According to PW6B95-D3(BJ)//ωB97X-D3(BJ), the product complex of the gas-phase ligand exchange Mo(CH2CHCH2)Cp(CO)2 + BH3 → MoHCp(CO)2 + BH2CH2CHCH2 (total electron spin 0) (remark: not checked against measurements) has a ΔH_298 with respect to the isolated reactants of -75.8 kJ mol⁻¹.
At the PW6B95-D3(BJ)//ωB97X-D3(BJ) level, the reactant complex of the gas-phase protolysis MoOF4 + N2H4 → MoO(NH2NH)F3 + HF (singlet) (remark: not checked against measurements) shows a ΔH_298 with respect to the isolated reactants of -93.2 kJ mol⁻¹.
At the PW6B95-D3(BJ)//ωB97X-D3(BJ) level, the post-reaction complex of the ligand exchange TaF5 + AlCl3 → TaClF4 + AlCl2F in the gas phase (total electron spin 0) (remark: not checked against measurements) shows a ΔH_298 with respect to the isolated reactants of -143.5 kJ mol⁻¹.
At the ωB97M-V//ωB97X-D3(BJ) level, an intermediate in the gas-phase reaction RhCl(CO)2 + SiHCl3 → Rh(SiCl3)(CO)2 + HCl (singlet, whose only reacting bonds are the old Rh-Cl and the new Rh-Si, off the path) (remark: not checked against measurements) shows a ΔH_298 with respect to the isolated reactants of -81.8 kJ mol⁻¹.
At the r²SCAN-D4//ωB97X-D3(BJ) level, an intermediate of the gas-phase ligand exchange Ir(MeCp)(chd) + AlCl3 → Ir(chd)Cl + Al(MeCp)Cl2 (singlet, with both the old and the new bonds; chd: 1,3-cyclohexadiene) (remark: not checked against measurements) shows a ΔH_298 with respect to the isolated reactants of -17.6 kJ mol⁻¹.
According to PBE0-D3(BJ)//ωB97X-D3(BJ), the complex of RhCl3 with atomic hydrogen that precedes the gas-phase abstraction yielding RhCl2 and HCl (spin-1/2 state) (remark: not checked against measurements; a ground state's spin is unsure) has a ΔH_298 with respect to the isolated reactants of -252.5 kJ mol⁻¹.
At the PW6B95-D3(BJ)//ωB97X-D3(BJ) level, the product complex of the gas-phase ligand exchange Ti(N(CH3)2)4 + AlH(CH3)2 → TiH(N(CH3)2)3 + Al(N(CH3)2)(CH3)2 (singlet) (remark: not checked against measurements) shows a ΔH_298 with respect to the isolated reactants of -143.5 kJ mol⁻¹.
According to r²SCAN-D4//ωB97X-D3(BJ), the reactant complex of the gas-phase ligand exchange Nb((CH3)3CN)(N(CH3)2)3 + BH3 → NbH((CH3)3CN)(N(CH3)2)2 + BH2N(CH3)2 (singlet) (remark: not checked against measurements) has a ΔH_298 with respect to the isolated reactants of -171.6 kJ mol⁻¹.
According to ωB97M-V//ωB97X-D3(BJ), the precursor complex in the gas-phase ligand metathesis of MoO2F2 with AlCl3 giving MoO2ClF and AlCl2F (total electron spin 0) (remark: not checked against measurements) has a ΔH_298 with respect to the isolated reactants of -99.3 kJ mol⁻¹.
According to PW6B95-D3(BJ)//ωB97X-D3(BJ), the reactant complex of the gas-phase reaction Ru(cyclo[CHCHCHCHN])(EtCp) + Si(OH)(NH2)3 → Ru(OSi(NH2)3)(EtCp) + cyclo[CHCHCHCHNH] (singlet; second reactant: a molecular model of a silanol on nitride; surface modeled: silicon nitride) (remark: not checked against measurements) has a ΔH_298 with respect to the isolated reactants of -42.0 kJ mol⁻¹.
At the r²SCAN-D4//ωB97X-D3(BJ) level, the reactant complex of the gas-phase protolysis TiBr4 + CH3CH(CH3)OH → Ti(CH3CH(CH3)O)Br3 + HBr (singlet) (remark: not checked against measurements) shows a ΔH_298 with respect to the isolated reactants of -48.8 kJ mol⁻¹.
According to ωB97M-V//ωB97X-D3(BJ), the reactant complex for MoCl5 + cyclo[OSiH2OSiH2OSiH2] → Mo(OSiH2OSiH2OSiH2Cl)Cl4 in the gas phase (doublet; second reactant: a molecular model of a siloxane ring of three Si; surface modeled: silica) (remark: not checked against measurements) has a ΔH_298 with respect to the isolated reactants of -40.9 kJ mol⁻¹.
According to ωB97M-V//ωB97X-D3(BJ), the reactant complex of the gas-phase silylation CuCl + Si2H6 → Cu(SiH3) + SiH3Cl (singlet) (remark: not checked against measurements) has a ΔH_298 with respect to the isolated reactants of -101.1 kJ mol⁻¹.
According to r²SCAN-D4//ωB97X-D3(BJ), the product complex of the gas-phase ligand exchange Pt(acac)2 + AlH(CH3)2 → PtH(acac) + Al(acac)(CH3)2 (singlet; acac: acetylacetonate) (remark: not checked against measurements) has a ΔH_298 with respect to the isolated reactants of -280.7 kJ mol⁻¹.
At the PW6B95-D3(BJ)//ωB97X-D3(BJ) level, the reactant complex (RC) for RhCl(CO)2 + (CH3)2NNH2 → Rh(CH3N(CH3)NH)(CO)2 + HCl (protolysis, gas phase) (total electron spin 0) (remark: not checked against measurements) shows a ΔH_298 with respect to the isolated reactants of -151.4 kJ mol⁻¹.
According to r²SCAN-D4//ωB97X-D3(BJ), the reactant complex of the gas-phase insertion TiF4 + SiF2 → Ti(SiF3)F3 (singlet) (remark: not checked against measurements) has a ΔH_298 with respect to the isolated reactants of -30.7 kJ mol⁻¹.
At the r²SCAN-D4//ωB97X-D3(BJ) level, an intermediate of the gas-phase ligand exchange Zn(C2H5)2 + Al(CH3)3 → Zn(C2H5)(CH3) + Al(C2H5)(CH3)2 (singlet, with both the old and the new bonds, off the path) (remark: not checked against measurements) shows a ΔH_298 with respect to the isolated reactants of -57.7 kJ mol⁻¹.
According to PBE0-D3(BJ)//ωB97X-D3(BJ), the product adduct of W(NH2)F5 and SiF(NH2)3 resulting from the gas-phase reaction between WF6 and Si(NH2)4 (singlet; second reactant: a molecular model of an amino group; surface modeled: silicon nitride) (remark: not checked against measurements) has a ΔH_298 with respect to the isolated reactants of -87.1 kJ mol⁻¹.
According to PW6B95-D3(BJ)//ωB97X-D3(BJ), the reactant complex of the gas-phase abstraction Ni(acac)2 + H → Ni(CH3C(O)CHC(CH2)O)(acac) + H2 (quartet; acac: acetylacetonate) (remark: not checked against measurements; a ground state's spin is unsure) has a ΔH_298 with respect to the isolated reactants of -1.7 kJ mol⁻¹.
At the ωB97M-V//ωB97X-D3(BJ) level, an intermediate of the gas-phase ligand exchange Ni(EtCp)2 + AlH3 → NiH(EtCp) + AlH2(EtCp) (triplet, both the breaking and the forming bonds present) (remark: not checked against measurements) shows a ΔH_298 with respect to the isolated reactants of -65.6 kJ mol⁻¹.
At the r²SCAN-D4//ωB97X-D3(BJ) level, the product adduct of RuO3 and Si(O)(NH2)3 resulting from the gas-phase reaction between RuO4 and Si(NH2)3 (doublet; second reactant: a molecular model of a K centre, which is a threefold Si with an unpaired electron; surface modeled: silicon nitride) (remark: not checked against measurements) shows a ΔH_298 with respect to the isolated reactants of -340.5 kJ mol⁻¹.
According to PBE0-D3(BJ)//ωB97X-D3(BJ), the reactant complex of the gas-phase oxidative addition Rh(acac) + SiH2Cl2 → RhH(SiHCl2)(acac) (triplet; acac: acetylacetonate) (remark: not checked against measurements; a ground state's spin is unsure) has a ΔH_298 with respect to the isolated reactants of -88.0 kJ mol⁻¹.
According to ωB97M-V//ωB97X-D3(BJ), the post-reaction complex of the abstraction Ti(CH3)Cl3 + H → Ti(CH3)Cl2 + HCl in the gas phase (spin-1/2 state) (remark: not checked against measurements) has a ΔH_298 with respect to the isolated reactants of -78.3 kJ mol⁻¹.
According to PW6B95-D3(BJ)//ωB97X-D3(BJ), an intermediate formed when TiF4 undergoes gas-phase ligand exchange with AlCl3 to yield TiClF3 and AlCl2F (spin multiplicity 1, containing both the breaking and the forming bonds) (remark: not checked against measurements) has a ΔH_298 with respect to the isolated reactants of -86.2 kJ mol⁻¹.